Computed values

Formula	Symmetry	Case	Method	Remark	Result
IrO₂ (iridium dioxide)	P4₂/mnm	(110) surface plane, rutile-type structure, 15.9 Å slab, relaxed in the 1×1 cell, cut between atomic planes 0.74 Å apart, with O outermost on both sides, for the Ir atom 1.25 Å below the outermost atom	r2SCAN meta-GGA	may be of another magnetic state	outward displacement from the bulk site -0.05 Å; lateral displacement from the bulk site 0.00 Å; Bader charge 1.63 e; shortest Ir-O distance 1.915 Å
TiO₂ (titania)	P4₂/mnm	(111) surface plane, rutile-type structure, 15.3 Å slab, relaxed in the 1×1 cell, a corrugated cut whose sides interlock by 0.24 Å, with O outermost on both sides, on one of the slab's two faces, for the O atom 2.30 Å below the outermost atom	r2SCAN meta-GGA	may depend on the slab's thickness; the clean faces are a reconstruction, which may need heat to form	outward displacement from the bulk site 0.07 Å; lateral displacement from the bulk site 0.21 Å; Bader charge -1.19 e; shortest O-Ti distance 1.849 Å
TiN (titanium mononitride)	Fm3̄m	close-packed A-type step (square microfacet) on the Ti-terminated (111) surface, unreconstructed, one layer high, from the vicinal (112) surface with terraces 6.9 Å wide, second lowest-energy edge termination in PBEsol at midway chemical potentials, whose least coordinated atom is Ti with 3 neighbours, with 0.33 more N atoms per period than the crystal and its terraces would have, for the N atom with 5 neighbours within 2.53 Å	DFT (PBEsol)	-	outward displacement from the bulk site (normal to the vicinal surface) 0.07 Å; mean change in its bond lengths from the bulk -1.4 %
LiTaO₃ (lithium tantalate)	R3c	(011̄2) surface plane, LiNbO3-type structure, 18.7 Å slab, relaxed in the 1×1 cell, cut between atomic planes 1.03 Å apart, with Li outermost on one side and O on the other, on the side cut with O outermost, for the outermost O atom	r2SCAN meta-GGA	may depend on the slab's thickness	outward displacement from the bulk site 0.22 Å; lateral displacement from the bulk site 0.19 Å; Bader charge -1.20 e; shortest O-Ta distance 1.921 Å
LiF (lithium fluoride)	Fm3̄m	(210) surface plane, 16.1 Å slab, relaxed in the 1×1 cell, cut between atomic planes 0.89 Å apart, with Li and F outermost on both sides, for the Li atom 1.67 Å below the outermost atom	r2SCAN meta-GGA	-	outward displacement from the bulk site 0.12 Å; lateral displacement from the bulk site 0.01 Å; Bader charge 0.91 e; shortest Li-F distance 1.909 Å
MoP (molybdenum phosphide)	P6̄m2	(101̄1) surface plane, WC-type structure, 16.8 Å slab, relaxed in the 1×1 cell, cut between atomic planes 1.75 Å apart, with Mo outermost on one side and P on the other, on the side cut with Mo outermost, for the Mo atom 2.47 Å below the outermost atom	r2SCAN meta-GGA	r2SCAN probably overstates the clean faces' magnetism	outward displacement from the bulk site -0.11 Å; lateral displacement from the bulk site 0.09 Å; Bader charge 0.71 e; shortest Mo-P distance 2.377 Å; atomic magnetic moment 0.07 μB
Rh	Fm-3m	step along [1-12] on the (110) surface, unreconstructed, one layer high, from the vicinal (5 3 -1) surface with terraces 4.4 Å wide, for the Rh atom with 10 neighbours within 3.20 Å	DFT (PBEsol)	-	outward displacement from the bulk site (normal to the vicinal surface) 0.02 Å; mean change in its bond lengths from the bulk -0.4 %; centre of its occupied d states (relative to the Fermi level) -2.74 eV
Ti (titanium)	P6₃/mmc	kink along the alternating A/B close-packed steps between (0001) terraces, unreconstructed, from the vicinal (-1 3 -2 18) surface with kinks 7.2 Å apart and terraces 9.0 Å wide, mean of the A and B steps, mean over the Ti atoms with 11 neighbours within 3.41 Å	DFT (PBEsol)	-	outward displacement from the bulk site (normal to the vicinal surface) -0.05 Å; mean change in its bond lengths from the bulk -1.4 %; centre of its occupied d states (relative to the Fermi level) -1.25 eV
BaTiO3	P4mm	(101) surface, tetragonal perovskite structure, 17.2 Å slab, relaxed in the 1×1 cell, cut between atomic planes 0.05 Å apart, with O outermost on both sides, on one of the slab's two faces, for the Ba atom 1.06 Å below the outermost atom	r2SCAN meta-GGA	in r2SCAN the structure is unstable, or nearly so, even before it's strained; may depend on the slab's thickness	outward displacement from the bulk site 0.08 Å; lateral displacement from the bulk site (the lower of its 2 distinct values) 0.16 Å; lateral displacement from the bulk site (the higher of its 2 distinct values) 0.21 Å; Bader charge 1.59 e; shortest Ba-O distance 2.652 Å
Ir (iridium)	Fm3̄m	[11̄0]-oriented step edge on the (110) face, unreconstructed, one layer high, from the vicinal (5 5 -1) surface with terraces 9.6 Å wide, for the Ir atom with 9 neighbours within 3.25 Å	DFT (PBEsol)	-	outward displacement from the bulk site (normal to the vicinal surface) -0.07 Å; mean change in its bond lengths from the bulk -1.5 %; centre of its occupied d states (relative to the Fermi level) -3.35 eV